Calculated properties

Within r2SCAN, Pd$_{6}$SbY (space group P4/mmm) is found to have an average volume per atom of 16.7 Å^3/atom.